DFT results

According to DFT (PBEsol), the band of the O-H stretch of weakly hydrogen-bonded OH bonded to Si (one mode per cell) at the reacting site before the step O-SiMe3* + SiH(NMe2)3 → O-SiH(NMe2)2* + SiMe3(NMe2) (earlier: SiMe3(NMe2) binds at O-H and loses NMe2 as HNMe2) on α-cristobalite SiO2(101) surface with 4.9 single silanol groups per nm² (cell area 1.6 nm²) (remark: not checked against measurements; rough, from few k-points) has an in-plane infrared intensity I_x + I_y per cell of 510 km/mol.